First-principles data

Compound & Space group & Case & Method & Remark & Result \\
\hline
Li2Ba2PSb & P-6m2 & - & DFT-PBEsol & - & directionally averaged hole effective mass (harmonic mean) 0.268 m_e; Voigt–Reuss–Hill shear modulus 26.81 GPa; modulus of elasticity (Hill average) 64.78 GPa; elastic stiffness constant C$_{11}$ 77.17 GPa; elastic stiffness constant C$_{12}$ 18.82 GPa \\
AgGaP$_2$S$_6$ & C2, No. 5 & - & DFT-r2SCAN & - & directionally averaged hole effective mass (harmonic mean) 0.894 m_e \\
RhAsP & P2$_1$/c, No. 14 & - & SCAN+rVV10 & - & directionally averaged hole effective mass (harmonic mean) 0.253 m_e \\
CdSbO2F & P21/m & - & rVV10 & - & directionally averaged hole effective mass (harmonic mean) 0.948 m_e \\
CsMgAgS$_2$ & Cmme, No. 67 & - & r2SCAN-L & doubtful & directionally averaged hole effective mass (harmonic mean) 0.830 m_e \\
InGa$_3$P$_3$Sb & P3m1, No. 156 & - & DFT-HSE06 & doubtful: the gap is so narrow that the bands may be inverted & directionally averaged hole effective mass (harmonic mean) 0.192 m_e \\
Ga$_6$Se$_5$S & Cm, No. 8 & freestanding sheet, 1 layer & HSE06+D3(BJ) & doubtful & directionally averaged hole effective mass (harmonic mean) 2.929 m_e \\
Na$_3$SbO$_4$ & P4$_1$22, No. 91 & - & DFT-PBEsol & doubtful & directionally averaged hole effective mass (harmonic mean) 7.277 m_e \\
ScBiO4 & P2/c & - & HISS & doubtful & directionally averaged hole effective mass (harmonic mean) 1.492 m_e \\
Sb$_2$S$_3$ & - & freestanding sheet & DFT-PBEsol & - & directionally averaged hole effective mass (harmonic mean) 1.145 m_e \\
KAg2VO4 & I-42m & - & TASK & - & directionally averaged hole effective mass (harmonic mean) 1.329 m_e \\
Hf$_2$ZrS$_4$Se$_2$ & Cm, No. 8 & freestanding sheet, 1 layer & rVV10 & - & directionally averaged hole effective mass (harmonic mean) 0.227 m_e \\
CdZn2STeSe & Cm & - & DFT-r2SCAN & - & directionally averaged hole effective mass (harmonic mean) 0.277 m_e; ΔH$_{mix}$ relative to CdZn$_2$STe$_2$ (P3m1) and CdZn$_2$SSe$_2$ (P3m1) 6.937 meV per atom \\
Li2Ba2ZrS5 & C2/m & - & rVV10 & - & directionally averaged hole effective mass (harmonic mean) 0.647 m_e \\
Ga2TeS & C2/m & sheet, 1 layer & LDA (VWN) & doubtful & directionally averaged hole effective mass (harmonic mean) 0.200 m_e \\
Fr$_5$Br$_4$I & Immm, No. 71 & - & DFT-PBEsol & doubtful & directionally averaged hole effective mass (harmonic mean) 1.126 m_e \\